Computed values

r2SCAN+rVV10 gives Bi2S6O21 (P-1) a number of electrons in occupied 6s states per Bi atom of 1.9, a Bi 6s-band center vs. VBM (occupied states) of -7.78 eV, a number of electrons in occupied 6p states per Bi atom of 1.1, a Bi 6p-band center vs. VBM (occupied states) of -5.94 eV, a number of electrons in occupied 3p states per S atom of 1.3 and a S 3p-band center vs. VBM (occupied states) of -6.42 eV.